Compound  Space group  System  Functional  Remark  Result
hexagonal Ge3 Zr5  P6_3/mcm  Mn dopant on a Zr site (8-fold site), 1 in 20  HSE06  -  electronic DOS in a window of about ±0.4 eV centered on the Fermi energy 0.391 states/eV per atom; spin polarization near EF -0.24 %; total magnetization of the cell 3.818 μB; highest spin moment of any atom 4.249 μB
triclinic Ag1 F12 Ta2  P-1  -  LDA  -  electronic DOS in a window of about ±0.4 eV centered on the Fermi energy 0.248 states/eV per atom
orthorhombic Ca5 Ga3  Fmmm  -  HSE12s  doubtful: the average over energy may be far from the value at the Fermi level itself, and can even change the other way  electronic DOS in a window of about ±0.4 eV centered on the Fermi energy 0.596 states/eV per atom
cubic Au1 In1 Ni4  F-43m  Sn dopant on an Au site, 1 in 4  r2SCAN+SOC  not the ground state; doubtful  electronic DOS in a window of about ±0.4 eV centered on the Fermi energy 1.018 states/eV per atom
hexagonal Ni2 P1 Te2  P6_3/mmc  -  rVV10  -  electronic DOS in a window of about ±0.4 eV centered on the Fermi energy 0.635 states/eV per atom
tetragonal As1 Nb4 Ni1  P4/mcc  -  r2SCAN  -  electronic DOS in a window of about ±0.4 eV centered on the Fermi energy 0.813 states/eV per atom
Y3Mn3S8  R-3m  neutral S-on-Mn antisite (6-fold site), 28-atom cell  HSE06  not the ground state  electronic DOS in a window of about ±0.4 eV centered on the Fermi energy 0.056 states/eV per atom; spin polarization near EF 85.90 %; total magnetization of the cell 25 μB; highest spin moment of any atom 4.515 μB
tetragonal Cu1 Nb1 Rh2  P4/mmm  -  r2SCAN+SOC  -  electronic DOS in a window of about ±0.4 eV centered on the Fermi energy 0.301 states/eV per atom
rhombohedral B3 V1  R-3m  neutral vacancy on the vanadium sublattice, 32-atom cell  PBEsol  -  electronic DOS in a window of about ±0.4 eV centered on the Fermi energy 0.290 states/eV per atom
CoPt3  I4/mmm  Zn substituting for Co, 1 in 8  PBEsol  -  electronic DOS in a window of about ±0.4 eV centered on the Fermi energy 1.283 states/eV per atom; spin polarization near EF -28.63 %; total magnetization of the cell 19.02 μB; highest spin moment of any atom 1.991 μB
triclinic Ge1 S2 Se6 Zr3  P1  -  r2SCAN+D3(BJ)  -  electronic DOS in a window of about ±0.4 eV centered on the Fermi energy 0.276 states/eV per atom
rhombohedral Ir2 La6 Ni1 Pt1  R3  Au dopant on a Pt site, 1 in 4  HSE06  -  electronic DOS in a window of about ±0.4 eV centered on the Fermi energy 0.632 states/eV per atom
cubic Hf3 N4 V1  Pm-3m  -  PBEsol+SOC  not the ground state  electronic DOS in a window of about ±0.4 eV centered on the Fermi energy 0.607 states/eV per atom
triclinic In2 Sb2 Se3 Te3  P1  -  LDA  -  electronic DOS in a window of about ±0.4 eV centered on the Fermi energy 0.300 states/eV per atom
cubic Mn4 Rh1 Ta1  F-43m  vanadium dopant on a Mn site, 1 in 16  PBEsol  doubtful: the average over energy may be far from the value at the Fermi level itself, and can even change the other way  electronic DOS in a window of about ±0.4 eV centered on the Fermi energy 1.207 states/eV per atom
Sn3Si4C3  P1  P substituting for C (site 3 of 3), 1 in 9  r2SCAN+SOC  -  electronic DOS in a window of about ±0.4 eV centered on the Fermi energy 0.183 states/eV per atom
trigonal Ir1 Ni2 Sb6  P-31m  Pt dopant on a Ni site, 1 in 6  SOGGA  -  electronic DOS in a window of about ±0.4 eV centered on the Fermi energy 0.316 states/eV per atom
cubic Ga1 Mg3 Ni2  Fd-3m  -  HSE06  -  electronic DOS in a window of about ±0.4 eV centered on the Fermi energy 0.333 states/eV per atom
orthorhombic Co1 H3 Lu1  Cmcm  -  PBEsol  -  electronic DOS in a window of about ±0.4 eV centered on the Fermi energy 0.245 states/eV per atom
ZrTiTa2N4  Pmm2  Nb substituting for Zr, under -1% of biaxial strain in the (001) plane (on the ordered crystal's own axes), 1 in 4  PBEsol  -  electronic DOS in a window of about ±0.4 eV centered on the Fermi energy 0.346 states/eV per atom
orthorhombic Cu2 Ge1 S3  Imm2  Si dopant on a Cu site, 10% Si  TM  -  electronic DOS in a window of about ±0.4 eV centered on the Fermi energy 0.173 states/eV per atom
orthorhombic Nb7 P8 Ta1  Cmm2  O dopant on a P site (site 3 of 5), 6.25% O  TM  -  electronic DOS in a window of about ±0.4 eV centered on the Fermi energy 0.291 states/eV per atom
monoclinic Al7 Cu5 Zr1  C2  -  vdW-DF-cx  -  electronic DOS in a window of about ±0.4 eV centered on the Fermi energy 0.259 states/eV per atom
monoclinic Bi3 Se3 Te1  P2_1/m  -  r2SCAN  -  electronic DOS in a window of about ±0.4 eV centered on the Fermi energy 0.323 states/eV per atom
Ni9ZnSi2  P4/mmm  neutral Zn vacancy, 48-atom cell  r2SCAN+rVV10  -  electronic DOS in a window of about ±0.4 eV centered on the Fermi energy 0.684 states/eV per atom; spin polarization near EF -44.35 %; total magnetization of the cell 10.34 μB; highest spin moment of any atom 0.575 μB
LaIrAl  Pnma  neutral Ir vacancy, 24-atom cell  vdW-DF-cx  -  electronic DOS in a window of about ±0.4 eV centered on the Fermi energy 0.626 states/eV per atom
orthorhombic Rh5 W3  Amm2  Re dopant on a W site (site 1 of 3), 1 in 12  r2SCAN  -  electronic DOS in a window of about ±0.4 eV centered on the Fermi energy 0.726 states/eV per atom
CaZrFe4Si4  P4/mmm  neutral Zr vacancy, 40-atom cell  HSE12s  doubtful  electronic DOS in a window of about ±0.4 eV centered on the Fermi energy 0.298 states/eV per atom; total magnetization of the cell 42.14 μB
tetragonal Ag1 Bi1 Pd6  P4/mmm  neutral vacancy on the Bi sublattice, 32-atom cell  MVS  -  electronic DOS in a window of about ±0.4 eV centered on the Fermi energy 0.863 states/eV per atom
monoclinic B1 Ca1 Pt3  Pm  neutral B on the Pt site (12-fold site), 30-atom cell  r2SCAN  -  electronic DOS in a window of about ±0.4 eV centered on the Fermi energy 0.291 states/eV per atom
monoclinic Ir2 La5  C2/c  -  optB88-vdW  -  electronic DOS in a window of about ±0.4 eV centered on the Fermi energy 1.109 states/eV per atom
orthorhombic Cr1 Ge2  Pnma  -  HSE12  -  electronic DOS in a window of about ±0.4 eV centered on the Fermi energy 0.052 states/eV per atom